r2SCAN meta-GGA run on NbTi3C2N2 (I4/mmm), on the lattice of HfTi3C2N2 finished: nearest-neighbor distance averaged over all atoms = 2.155 Å, average nearest-neighbor distance at the 6-coordinate Nb site = 2.199 Å